First-principles data

At the DFT-LDA level, trigonal ordered In0.25Ga0.75Se0.5S0.5 in P3m1, #156 (-1.5% uniaxial strain parallel to [1-100]) shows a mean atomic volume of 22.9 Å^3/atom.

According to GGA-PBE, trigonal B2NP in P3m1, #156 (remark: without LO-TO splitting) has a top zone-centre optical mode of 956 cm-1.